First-principles data

Task: estimate the PBEsol result for V_O^0 (site 2 of 5) in Mg2AsPO7 (space group Cm, monoclinic) (pure-element reservoirs, 55-atom supercell).
Answer: formation energy E_f 2.7 eV

Task: estimate the HSE06 result for AgAsS (space group Pnma, orthorhombic).
Answer: computed bandgap energy 0.6 eV

Task: estimate the N12 result for PdRbCsH2 (space group Cmcm, orthorhombic).
Answer: atomic volume 26 Å³ per atom

Q: What does r2SCAN give for the Cu3Ca2Ge(10-10) surface (space group P63/mmc, hexagonal) (4.6 Å thick film)?
A: The average nearest-neighbor distance is 2.625 Å, the separation of the film's two opposite outermost atomic planes is 3.387 Å and the separation of the closest pair of atoms is 2.405 Å.

Task: estimate the LDA result for Ti5IrGa2 (space group I4/mmm) (remark: doubtful: it includes the strain energy of another functional's geometry).
Answer: E_form -0.5 eV per atom

Q: What does HSE06 give for the ordered In0.8Al0.2P0.4Sb0.6(100) surface (space group C2, monoclinic) (9.7 Å thick film)?
A: The valence band maximum below the vacuum level is 4.5 eV.

Q: What does r2SCAN give for InCuRhZr (space group F-43m, cubic)?
A: The a-axis lattice constant is 6.450 Å, the ρ is 9.220 g cm⁻³, the average nearest-neighbor distance is 2.793 Å and the separation of the closest pair of atoms is 2.793 Å.

Q: What does PBEsol+U give for Sb_Si (site 1 of 3) in MoCo2Si3 (space group R3m, rhombohedral) (site fraction 1/12)?
A: The computed energy separation between the highest filled and lowest empty states is 0.000 eV.

Q: What does r2SCAN give for Ba3Cu2O5 (space group Immm)?
A: The a-axis lattice constant is 3.809 Å, the lattice constant b is 4.066 Å, the c lattice constant is 20.96 Å, the ρ is 6.334 g cm⁻³, the average nearest-neighbor distance is 2.183 Å and the separation of the closest pair of atoms is 1.926 Å.

Q: What does HISS give for a (001) film of Pb2RuBiO6 (about 8 Å thick (on the ordered crystal's own axes), with Ba for the outermost Pb)?
A: The valence band maximum below the vacuum level is 3.8 eV.

Q: What does r2SCAN give for the ordered Hg0.5Zn0.5S(100) surface (space group Pmn21, orthorhombic) (9.8 Å thick film)?
A: The computed bandgap energy is 1.6 eV.

Q: What does HSE06 give for the (11-20) surface of ZrAuIn (space group P63mc) (6.9 Å film)?
A: The electron work function is 4.5 eV.

Task: estimate the LDA result for Pt_Ni in WNiCa2O6 (space group P21/c, monoclinic) (site fraction 1/4) (remark: doubtful: it includes the strain energy of another functional's geometry).
Answer: ΔE_sub 2.6 eV

Q: What does r2SCAN give for Pb3GeO8 (space group P2, monoclinic)?
A: The computed bandgap energy is 0.0 eV.

Q: What does LDA give for ordered W0.75Mo0.25S1.75Te0.25 (space group P3m1, trigonal)?
A: The computed widest gap in the density of states around E_F is 0.252 eV and the computed energy separation between the highest filled and lowest empty states is 0.252 eV.

Task: estimate the SG4 result for a sheet of RhSeI (space group P21/m) (1 layer).
Answer: valence band maximum below the vacuum level 5.0 eV